Task: estimate the LDA result for wurtzite ZnO with Be on 8.33% of the cation sites (stress-free, one quasi-random Zn44Be4O48 cell, uniform polarization reversal through the layered hexagonal structure) (remark: the same calculation in r2SCAN+rVV10 missed its lab check; real films switch at far lower fields).
Answer: intrinsic switching field from the maximum slope of the energy path, forward 23.6 MV/cm and ideal coercive field from the steepest point of the switching energy profile, backward 23.6 MV/cm

Q: What does HSE06 give for a vacancy of O in HfO2 (space group Pca21) (charge -1, spin 1/2, on the O site with 4 Hf at a mean 2.18 Å, about C1 symmetry, nucleus: O with 3 Hf at 2.02 to 2.17 Å, 5.5 Å from the atom with the most spin) (remark: the electron may be partly the host's own)?
A: The p contribution to the site's PAW-sphere spin magnetisation is 0.003 electrons.

Q: What does ωB97M-V//r²SCAN+rVV10 give for the ligand transfer F* + AlCl(CH3)2 → Cl* + AlF(CH3)2, which hands Cl to a top Ga atom (originally bonded to 3 F and 2 O; already with 2 Cl in place of as many F) on surface-fluorinated β-Ga2O3(010), 11.6 F nm⁻² (1.37 nm² cell) (remark: r2SCAN+rVV10 missed its lab check on barriers; a higher saddle may lie on the way; other bonds change too; the ligand ends on another atom; the surface is metastable, as it has a lower form)?
A: The overall activation energy with desorption included, taken as the largest climb from any state to a later one is 1.57 eV.

Q: What does transition-state theory on rev-vdW-DF2//r²SCAN+rVV10 give for the reaction O-H* + Ru(tmm)(CO)3 → O-Ru(CO)3(tmm·H)* (Ru(tmm)(CO)3 = tricarbonyl(trimethylenemethane)ruthenium) at a full inhibitor layer of acetylacetone (enol) (bound by Hacac + OH* → C5H7O2* + H2O; 3.6 per nm²) on a-Al2O3 slab with 7.2 surface OH per nm² (1.11 nm² cell, gas at 10 Pa) (remark: not checked against measurements; a higher saddle may lie on the way; a surface atom is drawn up, over an unknown barrier; an unconfirmed saddle; one patch of a glass that a learned potential made; the slab has a lower form; with estimated vibrations)?
A: The log10 of the rate constant from the adsorbed state in s⁻¹ at 250 °C is -11.8.

Task: estimate the r²SCAN+rVV10 result for the reaction Si-H* + ZrCp(NMe2)3 → Si-Zr(C5H5)(NMe2)2* + HNMe2 (ligand exchange on a hydrogen-ended surface) on Si(100)-(2×1), with one H on each dimer atom (1.18 nm² cell).
Answer: Zr–Si distance for the bond formed in the reaction, in the product 2.86 Å

Q: What does RPA@PBEsol//r²SCAN+rVV10 give for AlMe3 adsorbed on fluorinated bixbyite Y2O3(111), with 3.1 bridging F per nm² (coverage 0.52 per nm², intact) (remark: not checked against measurements; counts from the monomer, though the vapour can be largely dimers)?
A: The binding energy to the surface (negative if bound) is -2.27 eV.

Task: estimate the rev-vdW-DF2 result for CH3O* dissociation to HCHO* + H* on the RhAl(110) surface exposing both Al and Rh (remark: not checked against measurements).
Answer: reaction energy E_rxn, non-interacting separate adsorbates 0.35 eV

Q: What does r2SCAN give for Mn on Zn's site in wurtzite ZnO (space group P63mc) (net spin 4 μB at charge +1 and 5 μB at charge 0) (remark: from an extrapolated curve; such barriers missed their lab check, and real ones can be far lower)?
A: The Marcus barrier for electron capture in charge state +1 is 0.01 eV, the classical hole capture barrier at charge 0 from the configuration coordinate diagram is 0.01 eV and the hole capture barrier from Marcus theory (initial charge state 0) is 0.02 eV.